DFT results

At the PBEsol level, cubic Hf3NbN4 (No. 221) shows a density of states within about 0.4 eV of the Fermi level of 0.378 states/eV per atom and a highest zone-centre vibration of the computed cell of 531.8 cm⁻¹.

At the PBEsol level, the v(H)[0] defect in rock-salt nickel hydride (32-atom cell, H-rich) shows a defect formation energy of 0.37 eV.